First-principles data

| Formula | Symmetry | Theory | Calculated optical absorption onset relative to Eg [eV] | E_onset (direct absorption, α = 10/μm) [eV] | Optical absorption coefficient for vertical transitions at a wavelength of 589 nm [per μm] | Photovoltaic efficiency limit of a 0.5 μm film from direct optical transitions [%] |
|---|---|---|---|---|---|---|
| BaRbAsSe4 | P21/m | r2SCAN+rVV10 shifted to the HSE06 gap | 0.10 | 2.68 | 3.6 | 23.9 |